formula, space group, case, method, remark, result
tetragonal PbTiO3, P4mm, K on Ti's site, r²SCAN, -, "net atomic charge of K from Bader analysis, defect charge state -1 0.80 e; net atomic charge of K from Bader analysis, defect charge state -3 0.78 e"
FeSi-type ruthenium monosilicide, -, point defect K_i, r²SCAN, the guest may have taken a host atom's site, "net atomic charge of K from Bader analysis, defect charge state +1 0.45 e; net atomic charge of K from Bader analysis, defect charge state 0 0.45 e"